Formula  Case  Functional  Remark  out-of-plane kinetic energy of the departing fragment at 10.52 fs [eV]  out-of-plane kinetic energy of the departing fragment at 22.73 fs [eV]  out-of-plane kinetic energy of the departing fragment at 36.5 fs [eV]  out-of-plane kinetic energy of the departing fragment at 49.27 fs [eV]  out-of-plane kinetic energy of the departing fragment at 67.8 fs [eV]  out-of-plane kinetic energy of the departing fragment at 89.2 fs [eV]
(-111) facet of monoclinic HfO2, bare before replacement of O by 2 Cl at 3.1 nm⁻²  recoil ejection of Hf from the surface, kick along the outward normal to the Hf atom, which has 4 Hf-O and 2 Hf-Cl bonds to the surface and lies 2.33 Å below the highest atom, 1.31 nm² cell at 0 K, one trajectory after a recoil of 21.91 eV, the departing fragment being the kicked atoms with any ligands that hung on them, less any that have broken away  r2SCAN molecular dynamics  may be off, as the trajectory didn't conserve energy well  19.88  15.65  12.04  9.34  6.07  3.24